Computed values

HSE06 hybrid DFT run on Rb2Li4Ac2Bi3Sb in Cm finished: modulus of rigidity (Hill average) = 18.50 GPa, VRH-averaged elastic modulus E = 43.90 GPa, ΔE_mix vs. P-3m1 RbLi2AcBi2 and P-3m1 RbLi2AcSb2 = 0.706 meV atom⁻¹, Poisson's ratio (Voigt–Reuss–Hill average) = 0.186, longitudinal sound velocity vl (polycrystalline) = 2.868 km/s, transverse sound velocity vt of the polycrystalline aggregate = 1.780 km/s
PET-OMat-S (machine-learned potential) run on Co5Ga4Al in P4/mmm finished: modulus of rigidity (Hill average) = 66.21 GPa, VRH-averaged elastic modulus E = 176.0 GPa, C11 = 212.1 GPa, C12 = 152.1 GPa, C13 = 150.3 GPa, C33 = 215.9 GPa
SevenNet-0 (machine-learned potential) run on YSc2N in R-3m finished: modulus of rigidity (Hill average) = 26.97 GPa, VRH-averaged elastic modulus E = 73.16 GPa, C11 = 150.6 GPa, C12 = 77.95 GPa, C13 = 44.63 GPa, C33 = 135.9 GPa
SevenNet-0 (machine-learned potential) run on SrAu2P in I-4m2 finished: modulus of rigidity (Hill average) = 10.41 GPa, VRH-averaged elastic modulus E = 29.69 GPa, C11 = 91.35 GPa, C12 = 58.60 GPa, C13 = 53.95 GPa, C33 = 82.43 GPa
PET-MAD-S 1.6 (machine-learned potential) run on Mo2AsP2 in Cm finished: modulus of rigidity (Hill average) = 114.7 GPa, VRH-averaged elastic modulus E = 277.4 GPa, highest Γ-point phonon frequency of the simulation cell = 491.6 cm^-1, ΔE_mix vs. P-6m2 Mo2P3 and P-6m2 Mo2As3 = 31.72 meV atom⁻¹, Poisson's ratio (Voigt–Reuss–Hill average) = 0.209, longitudinal sound velocity vl (polycrystalline) = 6.798 km/s
PET-OMat-S (machine-learned potential) run on Sc4InC2S in P-6m2 finished: modulus of rigidity (Hill average) = 57.99 GPa, VRH-averaged elastic modulus E = 142.7 GPa, C11 = 196.8 GPa, C12 = 55.84 GPa, C13 = 32.84 GPa, C33 = 164.0 GPa
SevenNet-0+D3(BJ) (machine-learned potential) run on Cs2BaCd2Se4 in C2/m finished: modulus of rigidity (Hill average) = 10.71 GPa, VRH-averaged elastic modulus E = 27.57 GPa, Poisson's ratio (Voigt–Reuss–Hill average) = 0.287, longitudinal sound velocity vl (polycrystalline) = 2.667 km/s, transverse sound velocity vt of the polycrystalline aggregate = 1.458 km/s, θD from elastic constants = 148.6 K
EAM (force field) run on PtAu5Ag4 in P4/mmm finished: modulus of rigidity (Hill average) = 34.21 GPa, VRH-averaged elastic modulus E = 94.98 GPa, C11 = 213.1 GPa, C12 = 101.9 GPa, C13 = 125.7 GPa, C33 = 153.2 GPa
rev-vdW-DF2 run on Mg4TeSeCl4 in C2/m finished: modulus of rigidity (Hill average) = 16.69 GPa, VRH-averaged elastic modulus E = 41.83 GPa, highest Γ-point phonon frequency of the simulation cell = 347.2 cm^-1, ΔE_mix vs. P-3m1 Mg2TeCl2 and P-3m1 Mg2SeCl2 = 13.11 meV atom⁻¹, Poisson's ratio (Voigt–Reuss–Hill average) = 0.253
DFT (PBEsol) run on calcium pyroniobate (Ca2Nb2O7) in C2/m finished: modulus of rigidity (Hill average) = 29.80 GPa, VRH-averaged elastic modulus E = 80.64 GPa, Poisson's ratio (Voigt–Reuss–Hill average) = 0.353, longitudinal sound velocity vl (polycrystalline) = 6.031 km/s, transverse sound velocity vt of the polycrystalline aggregate = 2.873 km/s
PET-OMAD-S+D3(BJ) (machine-learned potential) run on ordered Cd0.8Hg0.2Te0.3S0.1Se0.6 in Pm finished: modulus of rigidity (Hill average) = 12.79 GPa, VRH-averaged elastic modulus E = 35.46 GPa, highest Γ-point phonon frequency of the simulation cell = 273.9 cm^-1, ΔE_mix vs. R3m Cd4HgS2Se3 and R3m Cd4HgTe2Se3 = 1.325 meV atom⁻¹, Poisson's ratio (Voigt–Reuss–Hill average) = 0.386, longitudinal sound velocity vl (polycrystalline) = 3.299 km/s
PET-MAD-S 1.6 (machine-learned potential) run on intermetallic MgAgCu in P4/nmm finished: modulus of rigidity (Hill average) = 29.32 GPa, VRH-averaged elastic modulus E = 77.59 GPa, C11 = 94.01 GPa, C12 = 66.20 GPa, C13 = 66.70 GPa, C33 = 76.82 GPa
MACE-MPA-0 (machine-learned potential) run on Hf3Cr3As2P in P-6 (remark: doubtful: it relaxed to a cell whose proportions differ from the given one's by over 8%) finished: modulus of rigidity (Hill average) = 69.70 GPa, VRH-averaged elastic modulus E = 181.9 GPa, highest Γ-point phonon frequency of the simulation cell = 296.6 cm^-1, ΔE_mix vs. P-62m HfCrP and P-62m HfCrAs = 31.03 meV atom⁻¹, Poisson's ratio (Voigt–Reuss–Hill average) = 0.305, longitudinal sound velocity vl (polycrystalline) = 4.853 km/s
PET-OMat-S (machine-learned potential) run on intermetallic Pt6CoAl2 in Fmmm finished: modulus of rigidity (Hill average) = 65.78 GPa, VRH-averaged elastic modulus E = 177.8 GPa, highest Γ-point phonon frequency of the simulation cell = 322.2 cm^-1, Poisson's ratio (Voigt–Reuss–Hill average) = 0.351, longitudinal sound velocity vl (polycrystalline) = 4.208 km/s, transverse sound velocity vt of the polycrystalline aggregate = 2.014 km/s
SevenNet-0 (machine-learned potential) run on intermetallic Ca3Ni8In in R3m finished: modulus of rigidity (Hill average) = 36.79 GPa, VRH-averaged elastic modulus E = 99.35 GPa, C11 = 163.1 GPa, C12 = 88.96 GPa, C13 = 79.23 GPa, C33 = 174.3 GPa
PET-MAD-S 1.6 (machine-learned potential) run on rock-salt strontium monosulfide finished: modulus of rigidity (Hill average) = 35.32 GPa, VRH-averaged elastic modulus E = 86.80 GPa, C11 = 119.2 GPa, C12 = 20.40 GPa, C44 = 28.15 GPa, Poisson's ratio (Voigt–Reuss–Hill average) = 0.229
PET-MAD-S 1.6 (machine-learned potential) run on intermetallic Sr2Ag6Sn in P-3m1 finished: modulus of rigidity (Hill average) = 12.01 GPa, VRH-averaged elastic modulus E = 33.59 GPa, C11 = 70.93 GPa, C12 = 39.57 GPa, C13 = 51.89 GPa, C33 = 75.07 GPa
PET-OMat-S (machine-learned potential) run on manganese iron germanide MnFe2Ge in I4/mmm finished: modulus of rigidity (Hill average) = 101.0 GPa, VRH-averaged elastic modulus E = 265.4 GPa, Poisson's ratio (Voigt–Reuss–Hill average) = 0.314, longitudinal sound velocity vl (polycrystalline) = 6.549 km/s, transverse sound velocity vt of the polycrystalline aggregate = 3.413 km/s, θD from elastic constants = 504.4 K
MACE-MPA-0+D3(BJ) (machine-learned potential) run on ordered Mg0.25Cd0.75Te0.75Se0.25 in R3m finished: modulus of rigidity (Hill average) = 11.17 GPa, VRH-averaged elastic modulus E = 30.65 GPa, highest Γ-point phonon frequency of the simulation cell = 267.7 cm^-1, ΔE_mix vs. P-43m MgCd3Te4 and P-43m MgCd3Se4 = 8.024 meV atom⁻¹, Poisson's ratio (Voigt–Reuss–Hill average) = 0.372, longitudinal sound velocity vl (polycrystalline) = 3.250 km/s
PET-OMat-S (machine-learned potential) run on intermetallic Ti3RhCo2Ir6 in P2/m finished: modulus of rigidity (Hill average) = 142.1 GPa, VRH-averaged elastic modulus E = 358.7 GPa, highest Γ-point phonon frequency of the simulation cell = 264.9 cm^-1, ΔE_mix vs. P2/m Ti3RhCo8 and P2/m Ti3RhIr8 = -5.216 meV atom⁻¹, Poisson's ratio (Voigt–Reuss–Hill average) = 0.263, longitudinal sound velocity vl (polycrystalline) = 5.400 km/s
PET-OMAD-S (machine-learned potential) run on intermetallic CaMgAg4Au in I-4m2 finished: modulus of rigidity (Hill average) = 28.49 GPa, VRH-averaged elastic modulus E = 76.38 GPa, C11 = 114.5 GPa, C12 = 69.33 GPa, C13 = 50.83 GPa, C33 = 148.2 GPa
MACE-MPA-0 (machine-learned potential) run on manganese silver indium sulfide MnAgIn2S4 in I-42m finished: modulus of rigidity (Hill average) = 12.32 GPa, VRH-averaged elastic modulus E = 33.99 GPa, C11 = 59.02 GPa, C12 = 39.11 GPa, C13 = 40.77 GPa, C33 = 64.92 GPa
PET-OMat-S+D3(BJ) (machine-learned potential) run on ordered Al2Se2Te0.5S0.5 in Pmm2 finished: modulus of rigidity (Hill average) = 19.57 GPa, VRH-averaged elastic modulus E = 47.35 GPa, highest Γ-point phonon frequency of the simulation cell = 475.5 cm^-1, Poisson's ratio (Voigt–Reuss–Hill average) = 0.210, longitudinal sound velocity vl (polycrystalline) = 3.853 km/s, transverse sound velocity vt of the polycrystalline aggregate = 2.336 km/s
SevenNet-l3i5 (machine-learned potential) run on ordered Ga0.75Al0.25As0.5Sb0.5 in Cm finished: modulus of rigidity (Hill average) = 22.63 GPa, VRH-averaged elastic modulus E = 58.85 GPa, Poisson's ratio (Voigt–Reuss–Hill average) = 0.300, HV (empirical estimate) = 3.417 GPa, longitudinal sound velocity vl (polycrystalline) = 4.036 km/s, transverse sound velocity vt of the polycrystalline aggregate = 2.157 km/s
MACE-MPA-0 (machine-learned potential) run on GaGeO3 in P-31m finished: modulus of rigidity (Hill average) = 59.30 GPa, VRH-averaged elastic modulus E = 154.1 GPa, C11 = 237.9 GPa, C12 = 94.69 GPa, C13 = 69.10 GPa, C33 = 216.4 GPa
SevenNet-l3i5 (machine-learned potential) run on Zn2In2PNO2 in Pm finished: modulus of rigidity (Hill average) = 29.14 GPa, VRH-averaged elastic modulus E = 79.03 GPa, highest Γ-point phonon frequency of the simulation cell = 472.6 cm^-1, ΔE_mix vs. Pmc21 ZnInNO and Pmc21 ZnInPO = 49.93 meV atom⁻¹, Poisson's ratio (Voigt–Reuss–Hill average) = 0.356, longitudinal sound velocity vl (polycrystalline) = 4.829 km/s
MACE-MPA-0 (machine-learned potential) run on Sr2MnO3F in P4/nmm (remark: not the ground state) finished: modulus of rigidity (Hill average) = 41.75 GPa, VRH-averaged elastic modulus E = 108.8 GPa, C11 = 151.1 GPa, C12 = 63.58 GPa, C13 = 64.63 GPa, C33 = 143.0 GPa
MACE-MPA-0 (machine-learned potential) run on intermetallic CrRh in Cmmm finished: modulus of rigidity (Hill average) = 110.5 GPa, VRH-averaged elastic modulus E = 281.0 GPa, Poisson's ratio (Voigt–Reuss–Hill average) = 0.271, longitudinal sound velocity vl (polycrystalline) = 5.986 km/s, transverse sound velocity vt of the polycrystalline aggregate = 3.353 km/s, θD from elastic constants = 471.6 K
DFT (PBEsol) run on ordered ZnSe0.25S0.75 in Cm finished: modulus of rigidity (Hill average) = 32.11 GPa, VRH-averaged elastic modulus E = 84.27 GPa, Poisson's ratio (Voigt–Reuss–Hill average) = 0.312, longitudinal sound velocity vl (polycrystalline) = 5.095 km/s, transverse sound velocity vt of the polycrystalline aggregate = 2.663 km/s, θD from elastic constants = 326.7 K
PET-MAD-S 1.6 (machine-learned potential) run on intermetallic Ta5Mo3 in C2/m finished: modulus of rigidity (Hill average) = 77.87 GPa, VRH-averaged elastic modulus E = 202.1 GPa, Poisson's ratio (Voigt–Reuss–Hill average) = 0.298, longitudinal sound velocity vl (polycrystalline) = 4.332 km/s, transverse sound velocity vt of the polycrystalline aggregate = 2.325 km/s, θD from elastic constants = 299.5 K
MACE-MPA-0 (machine-learned potential) run on intermetallic V3Cr in P4/mmm finished: modulus of rigidity (Hill average) = 60.72 GPa, VRH-averaged elastic modulus E = 167.3 GPa, C11 = 373.0 GPa, C12 = 155.5 GPa, C13 = 158.5 GPa, C33 = 368.0 GPa
EAM (force field) run on Co2Pt3Ni in P4/mmm finished: modulus of rigidity (Hill average) = 62.96 GPa, VRH-averaged elastic modulus E = 172.9 GPa, C11 = 330.3 GPa, C12 = 161.4 GPa, C13 = 205.2 GPa, C33 = 252.0 GPa